Computed values

| compound | case | theory | remark | smallest-magnitude principal value of the ²⁹Si hyperfine tensor [MHz] | ²⁹Si A-tensor principal component of second-largest magnitude [MHz] | ²⁹Si HF tensor principal value A_ii (largest in magnitude) [MHz] |
|---|---|---|---|---|---|---|
| 4H-SiC | interstitial Ru (Ru_i), 4H polytype, charge -1, spin 1/2, about C1 symmetry, nucleus: Si with 3 C at 1.85 to 1.96 Å and 1 Ru at 2.16 Å, 2.16 Å from the atom with the most spin | DFT-HSE06 | the isotropic part lacks core polarization | -25.8 | -29.0 | -42.3 |
| Si-I | Pt-Te pair (Pt_Si–Te_Si), charge +1, spin 1/2, about Cs symmetry, nucleus: Si with 3 Si at 2.32 to 2.36 Å and 1 Pt at 2.33 Å, 2.33 Å from the atom with the most spin | DFT-HSE06 | the isotropic part lacks core polarization | -67.8 | -68.9 | -140 |